bare (010)-oriented β-Ga2O3 surface, surface Ga atom (bonded to 3 O, and to N of the adsorbate; 0.1 Å below the adsorbate-free surface's top heavy atom) beside the adsorbed product of the step NH3 → NH2* + H* (NH3 dissociates at a bond to H), θ = 0.73 nm⁻² by r2SCAN+rVV10 (remark: the surface is metastable, as it has a lower form; the product may have lower forms) => shortest bond length Ga-O 1.82 Å, longest bond length Ga-O 1.89 Å, bond length Ga-N (to the adsorbate) 1.96 Å